Computed values

rev-vdW-DF2 run on Hf2TaIr (P4/mmm) finished: density of states within about 0.4 eV of the Fermi level = 0.840 states/eV per atom
r²SCAN+D3(BJ)-ATM run on BiSc3Te2 (I4/mmm) finished: volume = 25.6 Å³ per atom
HSE run on PdPtScZr, (110)-oriented film, about 9 Å thick, with Ni for the outermost Pd finished: work function = 3.53 eV
r²SCAN run on MnSe (R-3m), neutral vacant Se site (site 1 of 2), 24-atom cell, Se-rich (remark: not the ground state; doubtful: it includes the strain energy of another functional's geometry) finished: formation energy = 4.05 eV
r²SCAN run on stannite Cu2ZnGeS4 (I-42m), Cr substituting for Ge, 1 in 5 finished: calculated widest gap near the Fermi level = 0.540 eV, calculated gap between filled and empty levels = 0.540 eV [measured: undoped Cu2ZnGeS4 (stannite, I-42m): band gap = 2.25 eV (300 K, direct)]
HSEsol run on In3Ir(100) surface (Pnma), 3.7 Å film (remark: doubtful: it includes the strain energy of another functional's geometry) finished: surface energy = 0.93 J/m²
PBEsol+D3 run on BaO2 (Cmce) (remark: doubtful: it includes the strain energy of another functional's geometry) finished: formation energy = -1.94 eV per atom [measured: BaO2 (I4/mmm): formation enthalpy = -634.3 kJ/mol, or -2.191 eV/atom (single crystal, 298 K)]
HSE run on CMo2Ta(11-20) surface (P63/mmc), 7.5 Å film finished: work function = 3.82 eV
r²SCAN+rVV10 run on CaNiO3 (R-3c), (11-20) surface, 8.0 Å film (remark: doubtful: it includes the strain energy of another functional's geometry) finished: surface energy = 1.41 J/m²
HSE run on Ba2Nb5O9 (P4/mmm), Ca substituting for Ba, 1 in 4 finished: density of states within about 0.4 eV of the Fermi level = 0.111 states/eV per atom
HSE run on SrScAs (P4/nmm), (100) surface, 19.1 Å film finished: work function = 3.12 eV
r²SCAN+rVV10 run on MnGaGe (P4/nmm), As substituting for Ge, 1 in 8 finished: density of states within about 0.4 eV of the Fermi level = 0.440 states/eV per atom, spin polarisation near the Fermi level = -24.80 %, net spin moment of the cell = 25.5 μB, largest spin moment on one atom = 3.417 μB
r²SCAN+D4 run on Cd8SeTe7 (P3m1), Se-site Cl, 1 in 4 (remark: doubtful: it includes the strain energy of another functional's geometry) finished: substitution energy = 0.47 eV
GGA-PBEsol run on O3Pb2, (001)-oriented film, about 9 Å thick finished: ionization potential = 5.15 eV
GGA-PBEsol run on Al2Cu2S3Se (C2), Cu-site Mn, 1 in 8 (remark: doubtful: the moment doesn't fit the electron count, so bands are partly filled on this k-mesh) finished: calculated widest gap near the Fermi level = 1.216 eV, calculated gap between filled and empty levels = 0.000 eV
HSE run on Zr3Co2PdAl3 (P31m), neutral Pd-on-Al antisite, 27-atom cell, from the pure elements (remark: doubtful: it includes the strain energy of another functional's geometry) finished: formation energy = 0.49 eV
HSE run on Pt5W(010) surface (Cmmm), 11.7 Å film (remark: doubtful: it includes the strain energy of another functional's geometry) finished: surface energy = 1.74 J/m²
GAM run on CrFeNi6 (P4/mmm), Ni-site Au (next to 2 Cr, 2 Fe and 8 Ni), 1 in 24 finished: density of states within about 0.4 eV of the Fermi level = 1.117 states/eV per atom, spin polarisation near the Fermi level = 1.79 %, net spin moment of the cell = 35.02 μB, largest spin moment on one atom = 3.112 μB
r²SCAN+rVV10 run on BaF12V2 (P1), free-standing 2D crystal, 2 layers finished: calculated smallest direct gap = 3.495 eV
r²SCAN-L run on MnB2 (C2/m) finished: density of states within about 0.4 eV of the Fermi level = 0.609 states/eV per atom
r²SCAN run on MoNb2Si2 (P4/mbm) finished: volume = 15.3 Å³ per atom
LDA run on MAX-phase CGaTi2, Ti-site vanadium, 1 in 16 finished: density of states within about 0.4 eV of the Fermi level = 0.398 states/eV per atom
PET-OMat-S (machine-learned potential) run on CuAg3Hf2P4 (Cm) finished: elastic Debye temperature = 285.7 K
HSE run on MgNi4P2(10-11) surface (R-3m), 9.7 Å film finished: work function = 4.63 eV